arsenic trisulfide (C2/m) by GW (G0W0@r²SCAN) -> calculated lowest direct bandgap 1.57 eV, renormalisation factor Z at the valence-band maximum 0.75, renormalisation factor Z at the conduction-band minimum 0.77, calculated energy gap including spin-orbit interaction 1.42 eV, calculated spin-orbit-corrected direct band-gap energy 1.56 eV; vs experimental value: As2S3 (amorphous): optical gap 2.32 eV (298 K, Tauc gap); As2S3 (phase not stated): smallest direct gap 2.9 eV (single crystal, 10 K, strong direct-transition edge, optical absorption)
zirconium pyrophosphate (P21/c) by HSE06 hybrid DFT -> calculated lowest direct bandgap 6.36 eV, calculated energy gap including spin-orbit interaction 6.33 eV
HfGe2F8 (C2/m) by HSE06 hybrid DFT -> calculated lowest direct bandgap 6.21 eV, calculated energy gap including spin-orbit interaction 6.07 eV, calculated spin-orbit-corrected direct band-gap energy 6.20 eV
Ga3AsSe3 (Cm) by HSE06 hybrid DFT -> calculated lowest direct bandgap 1.36 eV, calculated energy gap including spin-orbit interaction 1.31 eV; vs experimental value: Ga2.25As0.75Se2.25 (alloy, sphalerite, F-43m): band gap 1.7 eV (conductivity and Hall vs temperature)
YbSnI4 (P2/m) by HSE06 hybrid DFT -> calculated lowest direct bandgap 2.42 eV, calculated energy gap including spin-orbit interaction 1.76 eV, calculated spin-orbit-corrected direct band-gap energy 1.76 eV
C12H13ClN2O (Pmn21) by HSE06 hybrid DFT -> calculated lowest direct bandgap 3.86 eV, calculated energy gap including spin-orbit interaction 3.85 eV
RbAgCoCl4 (P21/m) by HSE06 hybrid DFT -> calculated lowest direct bandgap 4.27 eV
RbLiNpBr5 (C2/c) by HSE06 hybrid DFT -> calculated lowest direct bandgap 3.79 eV
Ag2CdIBr3 (P1) by HSE06 hybrid DFT -> calculated lowest direct bandgap 2.85 eV, calculated energy gap including spin-orbit interaction 2.69 eV, calculated spin-orbit-corrected direct band-gap energy 2.69 eV
Cs2TiSe4 (C2/m) by HSE06 hybrid DFT -> calculated lowest direct bandgap 2.53 eV, calculated energy gap including spin-orbit interaction 2.48 eV
HfTcCoSn (F-43m) by HSE06 hybrid DFT -> calculated lowest direct bandgap 0.76 eV
Li6Pt2O7 (P-1) by HSE06 hybrid DFT -> calculated lowest direct bandgap 3.09 eV, calculated energy gap including spin-orbit interaction 2.95 eV, calculated spin-orbit-corrected direct band-gap energy 3.05 eV